At the r2SCAN level, Ni3RuGa4 (P4/mmm) shows an interband part of Im ε(ω) at a photon energy of 3 eV of 9.4 and an interband part of Im ε(ω) at a photon energy of 5 eV of 9.9.

According to r²SCAN+rVV10, Ir2La6SeS3 (C2/m) has an interband part of Im ε(ω) at a photon energy of 0.5 eV of 42, an interband part of Im ε(ω) at a photon energy of 0.75 eV of 30, an interband part of Im ε(ω) at a photon energy of 1 eV of 15, an interband part of Im ε(ω) at a photon energy of 1.25 eV of 9.1, an interband part of Im ε(ω) at a photon energy of 1.5 eV of 5.2 and an interband part of Im ε(ω) at a photon energy of 2 eV of 2.9.

According to r²SCAN+rVV10, PtSr2 (C2/m) has an interband part of Im ε(ω) at a photon energy of 3 eV of 6.7 and an interband part of Im ε(ω) at a photon energy of 5 eV of 3.5.

According to r2SCAN, Pd2Te (Pnma) has an interband part of Im ε(ω) at a photon energy of 0.5 eV of 73, an interband part of Im ε(ω) at a photon energy of 0.75 eV of 47, an interband part of Im ε(ω) at a photon energy of 1 eV of 35, an interband part of Im ε(ω) at a photon energy of 1.25 eV of 27, an interband part of Im ε(ω) at a photon energy of 1.5 eV of 20 and an interband part of Im ε(ω) at a photon energy of 2 eV of 12.

At the r2SCAN level, Nb3AlB8 (P6/mmm) shows an interband part of Im ε(ω) at a photon energy of 0.5 eV of 72, an interband part of Im ε(ω) at a photon energy of 0.75 eV of 53, an interband part of Im ε(ω) at a photon energy of 1 eV of 32, an interband part of Im ε(ω) at a photon energy of 1.25 eV of 30, an interband part of Im ε(ω) at a photon energy of 1.5 eV of 26 and an interband part of Im ε(ω) at a photon energy of 2 eV of 20.

At the r2SCAN level, RuCeB2 (Pnma) shows an interband part of Im ε(ω) at a photon energy of 0.5 eV of 28, an interband part of Im ε(ω) at a photon energy of 0.75 eV of 31, an interband part of Im ε(ω) at a photon energy of 1 eV of 40, an interband part of Im ε(ω) at a photon energy of 1.25 eV of 36, an interband part of Im ε(ω) at a photon energy of 1.5 eV of 28 and an interband part of Im ε(ω) at a photon energy of 2 eV of 21.

According to r2SCAN, SnZnCu4 (F-43m) has an interband part of Im ε(ω) at a photon energy of 0.5 eV of 38, an interband part of Im ε(ω) at a photon energy of 0.75 eV of 55, an interband part of Im ε(ω) at a photon energy of 1 eV of 63, an interband part of Im ε(ω) at a photon energy of 1.25 eV of 83, an interband part of Im ε(ω) at a photon energy of 1.5 eV of 46 and an interband part of Im ε(ω) at a photon energy of 2 eV of 18.

According to r2SCAN, ThSn2 (Cmcm) has an interband part of Im ε(ω) at a photon energy of 0.5 eV of 64, an interband part of Im ε(ω) at a photon energy of 0.75 eV of 49, an interband part of Im ε(ω) at a photon energy of 1 eV of 42, an interband part of Im ε(ω) at a photon energy of 1.25 eV of 35, an interband part of Im ε(ω) at a photon energy of 1.5 eV of 25 and an interband part of Im ε(ω) at a photon energy of 2 eV of 21.

According to r2SCAN, Ga2AgCa5 (I4/mcm) has an interband part of Im ε(ω) at a photon energy of 0.5 eV of 81, an interband part of Im ε(ω) at a photon energy of 0.75 eV of 41, an interband part of Im ε(ω) at a photon energy of 1 eV of 26, an interband part of Im ε(ω) at a photon energy of 1.25 eV of 20, an interband part of Im ε(ω) at a photon energy of 1.5 eV of 25 and an interband part of Im ε(ω) at a photon energy of 2 eV of 13.

At the r2SCAN level, AuIrSb4 (P2_1/c) shows an interband part of Im ε(ω) at a photon energy of 0.5 eV of 20, an interband part of Im ε(ω) at a photon energy of 0.75 eV of 25, an interband part of Im ε(ω) at a photon energy of 1 eV of 21, an interband part of Im ε(ω) at a photon energy of 1.25 eV of 28, an interband part of Im ε(ω) at a photon energy of 1.5 eV of 31 and an interband part of Im ε(ω) at a photon energy of 2 eV of 34.

At the r2SCAN level, Ni9Ga2Al (P4/mmm) shows an interband part of Im ε(ω) at a photon energy of 3 eV of 9.3 and an interband part of Im ε(ω) at a photon energy of 5 eV of 7.4.

According to r2SCAN, Sc8C5 (C2/m) has an interband part of Im ε(ω) at a photon energy of 0.5 eV of 20, an interband part of Im ε(ω) at a photon energy of 0.75 eV of 13, an interband part of Im ε(ω) at a photon energy of 1 eV of 8.4, an interband part of Im ε(ω) at a photon energy of 1.25 eV of 9.8, an interband part of Im ε(ω) at a photon energy of 1.5 eV of 13 and an interband part of Im ε(ω) at a photon energy of 2 eV of 11.

According to r2SCAN, AlGaAu (F-43m) has an interband part of Im ε(ω) at a photon energy of 3 eV of 23 and an interband part of Im ε(ω) at a photon energy of 5 eV of 5.8.

According to r2SCAN, GaPt2La2 (C2/c) has an interband part of Im ε(ω) at a photon energy of 0.5 eV of 74, an interband part of Im ε(ω) at a photon energy of 0.75 eV of 52, an interband part of Im ε(ω) at a photon energy of 1 eV of 40, an interband part of Im ε(ω) at a photon energy of 1.25 eV of 35, an interband part of Im ε(ω) at a photon energy of 1.5 eV of 28 and an interband part of Im ε(ω) at a photon energy of 2 eV of 18.

According to r2SCAN, RuMg2Sc (P4mm) has an interband part of Im ε(ω) at a photon energy of 0.5 eV of 91, an interband part of Im ε(ω) at a photon energy of 0.75 eV of 39, an interband part of Im ε(ω) at a photon energy of 1 eV of 32, an interband part of Im ε(ω) at a photon energy of 1.25 eV of 24, an interband part of Im ε(ω) at a photon energy of 1.5 eV of 13 and an interband part of Im ε(ω) at a photon energy of 2 eV of 14.

At the r2SCAN level, AgTiZr2N (P4/mmm) shows an interband part of Im ε(ω) at a photon energy of 3 eV of 11 and an interband part of Im ε(ω) at a photon energy of 5 eV of 6.5.